Computed values

compound  symmetry  theory  result
RbCeTe₂  R3̄m  r2SCAN+rVV10  magnitude of the Ce spin magnetic moment with spin-orbit coupling 1.03 μB
YNiGe₂  Immm  DFT-r2SCAN  mean Bader atomic volume of yttrium 15.2 Å3; mean Bader atomic volume of nickel 14.8 Å3; mean Bader atomic volume of germanium 20.0 Å3